DFT results

r²SCAN run on Heusler NbCo2Al, point defect Al_Nb^{0}, simulation box of 32 atoms finished: electronic DOS in a window of about ±0.4 eV centered on the Fermi energy = 0.297 states/eV per atom, spin polarization near the Fermi level = 80.24 %, net spin magnetic moment per cell = 14 Bohr magnetons, maximum atom-resolved spin moment = 1.170 Bohr magnetons